NaNiAsO4 [R-3], Cl substituting for O (3-fold site), 1 in 24
functional: r2SCAN+rVV10
net magnetic moment of the simulation cell (spin only): 11 Bohr magnetons
largest on-site spin moment: 1.693 Bohr magnetons

scandium indium nitride (Sc₄In₃N₇) [Imm2, no. 44], oxygen dopant on a nitrogen site (site 3 of 7), 1 out of 14
functional: HSE06
remark: doubtful
net magnetic moment of the simulation cell (spin only): 0.000 Bohr magnetons
largest on-site spin moment: 0.000 Bohr magnetons